Computed values

Q: What does RPBE give for interstitial N at the coincidence interface of RuAl(110) with Ti(0001) (one solute atom per 1.26 nm², matched at 10:18 surface cells, rotated by 5.3°, Ti strained by -2.2% and -4.2%) (remark: not checked against measurements; an idealized interface, with no sites tried inside the Ti)?
A: The segregation energy from an interstitial site in bulk RuAl (negative if bound) (most stable site) is -2.32 eV.

Q: What does r²SCAN give for N dopant in an interstitial position at the Σ5 [001](310) symmetric tilt grain boundary in RuAl of CsCl type (lowest-energy interstitial site, one solute atom per 0.84 nm²) (remark: not checked against measurements)?
A: The segregation energy from an interstitial site in bulk RuAl (negative if bound) is -0.66 eV.

Task: estimate the r²SCAN result for interstitial O at the RuAl(110)/Ti-terminated TiN(111) interface (1.64 nm² of interface per solute atom, surface cell ratio 13:21, relative rotation 11.3°, residual TiN strain 1.7% / -1.2%) (remark: not checked against measurements; an idealized interface, with no sites tried inside the TiN).
Answer: segregation energy from an interstitial site in bulk RuAl (negative if bound) (most stable site) -2.33 eV